Calculated properties

At the HSE level, BaTe3Zr (Cmmm) shows a min. optical phonon freq. at Γ (imag. as negative) of -42.60 1/cm.
At the r²SCAN level, BBe2F2FrO3 (R32) (-2% biaxial strain in the (0001) plane) shows a min. optical phonon freq. at Γ (imag. as negative) of 55.01 1/cm, a mean electronic dielectric constant ε∞ of 2.311, a direction-averaged n(0) of 1.520 and an extraordinary minus ordinary refractive index of -0.054.
According to MACE-MPA-0 (machine-learned potential), W2AlSb3 (P-4m2) has a min. optical phonon freq. at Γ (imag. as negative) of 75.12 1/cm.
At the SevenNet-l3i5+D3(BJ) (machine-learned potential) level, SSnTe (I212121) (-3% uniaxial strain along [100]) (remark: doubtful: it relaxed to a cell whose proportions differ from the given one's by over 8%) shows a min. optical phonon freq. at Γ (imag. as negative) of 11.07 1/cm.